r2SCAN+U run on SrCa7Mn6Cr2O23 in P1 finished: Sr-site Vzz = 10.4 ×10²¹ V/m², Sr-site field-gradient asymmetry parameter = 0.38, modulus of the strontium nuclear quadrupole coupling e²Qq/h = 76.9 MHz, frequency of the uppermost Sr NQR line = 12.7 MHz
r2SCAN run on LaZnAs2 in P4/nmm finished: imaginary dielectric function ε2 (interband only) at 0.5 eV = 42, imaginary dielectric function ε2 (interband only) at 0.75 eV = 28, imaginary dielectric function ε2 (interband only) at 1 eV = 25, imaginary dielectric function ε2 (interband only) at 1.25 eV = 16, imaginary dielectric function ε2 (interband only) at 1.5 eV = 8.8, imaginary dielectric function ε2 (interband only) at 2 eV = 5.6
r2SCAN run on Ta5Mn6Al in Immm finished: average Bader charge of Ta = 0.73 e, average Bader charge of Mn = -0.81 e, average Bader charge of Al = 1.18 e
r2SCAN run on SrPb2IrO6 in P21/c finished: average Bader charge of Sr = 1.63 e, average Bader charge of Pb = 1.42 e, average Bader charge of Ir = 2.21 e, average Bader charge of O = -1.11 e
r2SCAN run on SrY2Ir2 in I4/mmm finished: resistivity–mean free path product along the worst axis = 36.8 ×10⁻¹⁶ Ω m²
r2SCAN+rVV10 run on PbGeTe2 in R-3m finished: computed band gap = 0.72 eV
r2SCAN run on LaMgIn2Al in I-4m2 finished: mean La Bader volume = 26.5 Å³, mean Mg Bader volume = 7.4 Å³, mean In Bader volume = 35.7 Å³, mean Al Bader volume = 20.7 Å³
r2SCAN run on Ru3IrO8 in Immm finished: saturation magnetization = 0.046 T, electron spin polarisation at εF = -6 %
r2SCAN+U run on LiCuP3O9 in P2_12_12_1 finished: mean Li Bader volume = 3.1 Å³, mean Cu Bader volume = 9.1 Å³, mean P Bader volume = 2.8 Å³, mean O Bader volume = 14.8 Å³
r2SCAN+rVV10 run on C8H11CdN9O10 in P-1 finished: n(N 2p) per atom summed over filled states = 3.2, nitrogen 2p band centre (filled states only, valence band top at zero) = -5.87 eV, n(H 1s) per atom summed over filled states = 0.5, hydrogen 1s band centre (filled states only, valence band top at zero) = -7.44 eV
r2SCAN+U run on CuFeF6 in Fm-3m finished: Cu–F nearest-neighbor distance = 1.88 Å, Fe–F nearest-neighbor distance = 1.90 Å
r2SCAN+rVV10 run on Fr4K2BiSb in P-6m2 finished: mean Fr Bader volume = 51.0 Å³, mean K Bader volume = 27.4 Å³, mean Bi Bader volume = 75.5 Å³, mean Sb Bader volume = 73.4 Å³
r2SCAN+rVV10 run on C14H20O3S in C2 finished: energy above the hull (EAH) = 171 meV atom⁻¹, atomisation energy per atom = 4.58 eV/atom, density ρ = 1.31 g/cm3
r2SCAN+U+rVV10 run on MoOF3 in Cm finished: average Bader charge of Mo = 2.86 e, average Bader charge of O = -0.92 e, average Bader charge of F = -0.65 e
r2SCAN+U+rVV10 run on RbPbMnBr5 in C2/c finished: Mn–Br nearest-neighbor distance = 2.51 Å, Pb–Br nearest-neighbor distance = 2.91 Å, Rb–Br nearest-neighbor distance = 3.32 Å
r2SCAN run on Ca3CdON2 in P4/mmm finished: computed band gap = 0.12 eV
r2SCAN run on Pd6Zn5Sb in Cmmm, 121Sb Mössbauer spectrum finished: isomeric shift of Sb referred to InSb = 1.51 mm/s, Sb quadrupole coupling constant = 1.62 mm/s, Sb-site Vzz = -3.71 ×10²¹ V/m², Sb-site field-gradient asymmetry parameter = 0.77
r2SCAN+rVV10 run on AuGeSb in C2 finished: plasma frequency ωp = 0.67 eV, root-mean-square Fermi velocity = 3.81 ×10⁵ m/s, electrical resistivity times electron MFP = 448 ×10⁻¹⁶ Ω m², minimum plasma frequency = 0.33 eV, highest plasma frequency ωp in any direction = 0.83 eV, resistivity × MFP along the best axis = 307 ×10⁻¹⁶ Ω m²
r2SCAN run on CaLaPt2As2 in P-3m1 finished: density of states at the Fermi level with spin-orbit coupling = 0.29 per eV per atom
r2SCAN+rVV10 run on ReSbOF9 in P2_1/c, Sb-121 Mossbauer data finished: isomeric shift of Sb referred to InSb = 9.49 mm/s, Sb quadrupole coupling constant = 4.95 mm/s, Sb-site Vzz = -11.3 ×10²¹ V/m², Sb-site field-gradient asymmetry parameter = 0.87
r2SCAN+rVV10 run on Ga4AlSb5 in R3m finished: band gap pressure coefficient = 112 meV/GPa, computed bandgap volume deformation potential αV = -6.29 eV, computed derivative of the smallest direct gap with respect to ln V = -6.29 eV, bulk modulus B = 56.2 GPa
r2SCAN run on LaCoCuAl5 in Imm2 finished: CIELAB lightness = 80, CIE a* = -2, CIELAB b* = -1, colour coordinate C* (CIELAB) = 3
HSE06 run on Cs2MnSn3O8 in R3m finished: largest unsigned sphere-projected magnetic moment among manganese sites = 4.21 μB
r2SCAN run on Y2Mg7 in Cmcm finished: plasma frequency ωp = 3.03 eV, root-mean-square Fermi velocity = 3.94 ×10⁵ m/s, electrical resistivity times electron MFP = 22.9 ×10⁻¹⁶ Ω m², minimum plasma frequency = 2.86 eV, highest plasma frequency ωp in any direction = 3.16 eV, resistivity × MFP along the best axis = 22.7 ×10⁻¹⁶ Ω m²
r2SCAN run on MoRuP in P-62m finished: average Bader charge of Mo = 0.88 e, average Bader charge of Ru = -0.24 e, average Bader charge of P = -0.64 e
HSE06 run on Tl6RuO6 in R-3 finished: computed Eg (one spin channel) = 1.48 eV
r2SCAN run on Ag2Ga2SeS3 in C2 finished: density-of-states mass of conduction electrons = 0.17 m_e, effective conduction band density of states (300 K) = 1.7e+18 cm⁻³, energy separation to the next conduction band = 1.57 eV, hole eff. mass = 0.85 m_e, hole DOS effective mass = 1.0 m_e, effective DOS Nv (T = 300 K) = 2.7e+19 cm⁻³
r2SCAN shifted to the HSE06 gap run on Ag2BiO3 in Pnn2 finished: computed absorption threshold measured from the band-gap energy = 0.06 eV, direct absorption edge (α = 10 μm⁻¹) = 1.87 eV, direct optical absorption coefficient α at λ = 589 nm = 30 per μm, ideal solar cell efficiency for a 0.5 μm thick absorber with direct absorption only = 28.4 %
r2SCAN+rVV10 run on Mg2InBi2 in P4/mbm finished: DOS at EF = 0.34 per eV per atom
HSE06 run on MnTl2SnPo4 in I-42m finished: computed minimum direct band gap = 0.51 eV
r2SCAN run on DyErO2S in P3m1 finished: density-of-states mass of conduction electrons = 1.0 m_e, effective conduction band density of states (300 K) = 2.7e+19 cm⁻³, energy separation to the next conduction band = 2.27 eV, hole eff. mass = 1.1 m_e, hole DOS effective mass = 2.8 m_e, effective DOS Nv (T = 300 K) = 1.2e+20 cm⁻³
r2SCAN run on Eu5Si3H in I422 finished: V/N = 25.1 Å3/atom